DFT (PBEsol) predicts that an alpha-quartz GeO2(0001) slab [P3_221] (film thickness 5.7 Å) has an ionization energy of 8.15 eV.
DFT (PBEsol) gives a Tl2VCS(11-20) slab [P-6m2] (film thickness 5.2 Å) a surface energy γ of 0.63 J/m².
SCAN gives a 2D slab of ordered Sn0.5Ge0.5CrTe3 (remark: doubtful: it includes the strain energy of another functional's geometry) a ΔE_mix vs. isostructural 2D GeCrTe3 and 2D SnCrTe3 of 7.710 meV/atom.
LDA (VWN) predicts that KWO3 [Pm-3m] has a near-Fermi-level density of states (DOS, window half-width ≈ 0.4 eV) of 0.199 states/eV per atom.
r2SCAN meta-GGA gives an ordered In0.5Al0.5P(100) slab [P-4m2] (film thickness 18.0 Å) an ionization energy of 5.54 eV.
GFN1-xTB (tight binding) predicts that a neutral Pt-on-Zr antisite (Pt_Zr) in Zr3PtS8 [R-3m] (24-atom simulation cell) has a calculated widest DOS gap near the Fermi level EF of 0.205 eV and a calculated HOMO-LUMO energy gap ΔEHL of 0.205 eV.
DFT (PBE) gives Ga5AlAs6 [C222] an average electron effective mass of 0.03 m0.
r2SCAN+SOC gives a ZrTa2C3(10-10) slab [P-3m1] (film thickness 11.0 Å) (remark: doubtful: it includes the strain energy of another functional's geometry) a surface energy γ of 3.72 J/m².